InAu3Zr4 (P4/mmm), Zr_In[0] center, cell size N_atoms = 32 by r2SCAN+SOC → near-Fermi-level density of states (DOS, window half-width ≈ 0.4 eV) 0.952 states/eV per atom
Co7Ti4Ge6 (Im-3m), Zn_Co center (4-fold site), substitution level 1/14 by r2SCAN+SOC → near-Fermi-level density of states (DOS, window half-width ≈ 0.4 eV) 0.691 states/eV per atom